DFT results

PuAgRbS$_3$ (Cmcm, #63) / r²SCAN+rVV10 shifted to the HSE06 gap / calculated E$_{onset}$ − E$_g$: 0.25 eV / direct absorption onset at α = 10 μm⁻¹: 1.82 eV / maximum theoretical PV efficiency for a 0.5-micrometer-thick absorber (direct absorption only): 24.3 %
RhSbAs (P2$_1$/c, #14) / r²SCAN shifted to the HSE06 gap / calculated E$_{onset}$ − E$_g$: 0.19 eV / direct absorption onset at α = 10 μm⁻¹: 1.21 eV / absorption coefficient at 589 nm from direct transitions: 32 per μm / maximum theoretical PV efficiency for a 0.5-micrometer-thick absorber (direct absorption only): 16.3 %
U$_2$PaRb$_2$S$_6$ (C2/m, #12) / r²SCAN+rVV10 shifted to the HSE06 gap / calculated E$_{onset}$ − E$_g$: 0.02 eV / direct absorption onset at α = 10 μm⁻¹: 1.00 eV / absorption coefficient at 589 nm from direct transitions: 13 per μm / maximum theoretical PV efficiency for a 0.5-micrometer-thick absorber (direct absorption only): 27.7 %
UCa$_2$Tl$_3$Se$_6$ (C2/m, #12) / r²SCAN+rVV10 shifted to the HSE06 gap / calculated E$_{onset}$ − E$_g$: 0.23 eV / direct absorption onset at α = 10 μm⁻¹: 2.55 eV / absorption coefficient at 589 nm from direct transitions: 4.3 per μm / maximum theoretical PV efficiency for a 0.5-micrometer-thick absorber (direct absorption only): 22.0 %
RuCaF$_6$ (R$\bar{3}$, #148) / r²SCAN shifted to the HSE06 gap / calculated E$_{onset}$ − E$_g$: 0.07 eV / direct absorption onset at α = 10 μm⁻¹: 6.23 eV / absorption coefficient at 589 nm from direct transitions: 0.00 per μm / maximum theoretical PV efficiency for a 0.5-micrometer-thick absorber (direct absorption only): 4.0 %
PuMnPbO$_6$ (P$\bar{3}$1c, #163) / r²SCAN shifted to the HSE06 gap / calculated E$_{onset}$ − E$_g$: 0.21 eV / direct absorption onset at α = 10 μm⁻¹: 2.67 eV / absorption coefficient at 589 nm from direct transitions: 0.00 per μm / maximum theoretical PV efficiency for a 0.5-micrometer-thick absorber (direct absorption only): 16.7 %
Al$_6$Ge$_5$ (R$\bar{3}$c, #167) / r²SCAN shifted to the HSE06 gap / calculated E$_{onset}$ − E$_g$: 0.47 eV / direct absorption onset at α = 10 μm⁻¹: 1.42 eV / absorption coefficient at 589 nm from direct transitions: 79 per μm / maximum theoretical PV efficiency for a 0.5-micrometer-thick absorber (direct absorption only): 19.5 %
VLiKCl$_6$ (C2, #5) / r²SCAN+U+rVV10 shifted to the HSE06 gap / calculated E$_{onset}$ − E$_g$: 0.05 eV / direct absorption onset at α = 10 μm⁻¹: 3.07 eV / absorption coefficient at 589 nm from direct transitions: 0.00 per μm / maximum theoretical PV efficiency for a 0.5-micrometer-thick absorber (direct absorption only): 11.3 %
P$_{11}$H$_3$ (Cm, #8) / r²SCAN+rVV10 shifted to the HSE06 gap / calculated E$_{onset}$ − E$_g$: 0.17 eV / direct absorption onset at α = 10 μm⁻¹: 3.16 eV / absorption coefficient at 589 nm from direct transitions: 0.078 per μm / maximum theoretical PV efficiency for a 0.5-micrometer-thick absorber (direct absorption only): 16.0 %
C$_{11}$H$_6$ClN$_4$O$_3$Re (P$\bar{1}$, #2) / r²SCAN+rVV10 shifted to the HSE06 gap / calculated E$_{onset}$ − E$_g$: 0.03 eV / direct absorption onset at α = 10 μm⁻¹: 2.40 eV / absorption coefficient at 589 nm from direct transitions: 0.00 per μm / maximum theoretical PV efficiency for a 0.5-micrometer-thick absorber (direct absorption only): 14.3 %
C28H20CuN6O8S2 (P-1) / r²SCAN+rVV10 shifted to the HSE06 gap / calculated E$_{onset}$ − E$_g$: 0.15 eV / direct absorption onset at α = 10 μm⁻¹: 4.40 eV / absorption coefficient at 589 nm from direct transitions: 0.00 per μm / maximum theoretical PV efficiency for a 0.5-micrometer-thick absorber (direct absorption only): 5.0 %
Mn$_2$Ca$_{11}$N$_{10}$ (Cm, #8) / r²SCAN shifted to the HSE06 gap / calculated E$_{onset}$ − E$_g$: 0.01 eV / direct absorption onset at α = 10 μm⁻¹: 3.34 eV / absorption coefficient at 589 nm from direct transitions: 0.21 per μm / maximum theoretical PV efficiency for a 0.5-micrometer-thick absorber (direct absorption only): 23.9 %
Fe2PdBr6Cl2 (P-3) / r²SCAN+U+rVV10 shifted to the HSE06 gap / calculated E$_{onset}$ − E$_g$: 0.28 eV / direct absorption onset at α = 10 μm⁻¹: 2.39 eV / absorption coefficient at 589 nm from direct transitions: 0.00 per μm / maximum theoretical PV efficiency for a 0.5-micrometer-thick absorber (direct absorption only): 13.4 %
TlBrF (Pm) / r²SCAN+rVV10 shifted to the HSE06 gap / calculated E$_{onset}$ − E$_g$: 0.22 eV / direct absorption onset at α = 10 μm⁻¹: 3.36 eV / absorption coefficient at 589 nm from direct transitions: 0.00 per μm / maximum theoretical PV efficiency for a 0.5-micrometer-thick absorber (direct absorption only): 7.4 %
ZrSr$_4$N$_4$ (P$\bar{1}$, #2) / r²SCAN shifted to the HSE06 gap / calculated E$_{onset}$ − E$_g$: 0.73 eV / direct absorption onset at α = 10 μm⁻¹: 3.01 eV / absorption coefficient at 589 nm from direct transitions: 0.15 per μm / maximum theoretical PV efficiency for a 0.5-micrometer-thick absorber (direct absorption only): 11.3 %
NpCm2O6 (P-3m1) / r²SCAN shifted to the HSE06 gap / calculated E$_{onset}$ − E$_g$: 0.00 eV / direct absorption onset at α = 10 μm⁻¹: 2.02 eV / absorption coefficient at 589 nm from direct transitions: 22 per μm / maximum theoretical PV efficiency for a 0.5-micrometer-thick absorber (direct absorption only): 23.0 %